DFT results

- 4H-SiC (P63mc), Ti on Si's site next to interstitial N, 4H polytype, charge -1, Cs symmetry, local vibrational mode: the highest of 4, an asymmetric C-N-Si stretch: DFT-r2SCAN proportion of the vibrational mode's kinetic energy localised on the nitrogen of the defect 0.63, squared amplitude of the normalized mass-weighted eigenvector on a C atom 1.38 Å from the defect N 0.32, squared amplitude of the normalized mass-weighted eigenvector on a Si atom 1.62 Å from the defect N 0.04, angle between the c axis and the displacement of the defect N atom 8 °